Simulation summary

Task: estimate the vdW-DF2 result for ordered Zr$_{0.5}$Ti$_{0.5}$S$_2$ (No. 74).
Answer: energy of mixing ΔE$_{mix}$ (reference states: TiS$_2$ and ZrS$_2$, both in space group Fd$\bar{3}$m) 11.98 meV per atom